hexagonal MnPtGa in P63/mmc; r²SCAN; density 11.75 g/cm³; energy above competing phases -38 meV/atom; cohesive energy 4.57 eV/atom; states at Fermi level 0.30 per eV per atom
hexagonal Nb5Rh3 in P63/mcm; r²SCAN; density 9.48 g/cm³; cohesive energy 6.29 eV/atom; states at Fermi level 1.372 per eV per atom
hexagonal Zr27VTe26 in P-6m2; r²SCAN; density 7.40 g/cm³; energy above competing phases 66 meV/atom; cohesive energy 4.97 eV/atom; states at Fermi level 0.21 per eV per atom
triclinic Sr4Mg4Co3Sn(PO4)8 in P1; r2SCAN+U; density 3.96 g/cm³; energy above competing phases 44 meV/atom